First-principles data

Sn-O cleavage reaction in the wet etch of Sn silicate by aqueous HF$_{2}$⁻ (model cluster Sn(OH)$_{3}$-OSi(OH)$_{3}$), 3 additional explicit waters, etchant concentration 1 mol/L, via initial coordination of the entering group to the metal
functional: LC-ωPBE-D3(BJ)/SMD//B3LYP-D4
remark: this method missed its lab check; includes the metal's uptake of water; the metal may hold too few waters; forms with a further bridge, which can be much lower, were left out
G$_{rel}$ of intermediate 3 (bond intact, new non-H2O ligand on metal, zero at separated reactants, 25 °C): -69.5 kJ mol⁻¹
free energy of the Sn–O bond-breaking transition state TS4 relative to the isolated reactants at 25 °C: -39.6 kJ mol⁻¹
relative free energy of the product complex (PC) at 25 °C, with the sum of the isolated reactants set to zero: -78.6 kJ mol⁻¹

the aqueous oxidation of the In-As bond of In(OH)2(H2O)-AsH2 (a cluster model of InAs) by H2O2 with H3O⁺, 3 further explicit waters, etchant at 1 mol/L, its parts already together, multistep oxidation
functional: r2SCAN-D4/SMD//B3LYP-D4
remark: this method missed its lab check; includes the metal's uptake of water; the metal may hold too few waters
Gibbs energy of the third intermediate relative to the separated reactants (with the bond whole and a new group other than water on the metal after the oxidant has split, 25 °C): -323.3 kJ/mol
relative free energy of the product complex (PC) at 25 °C, with the sum of the isolated reactants set to zero: -340.9 kJ mol⁻¹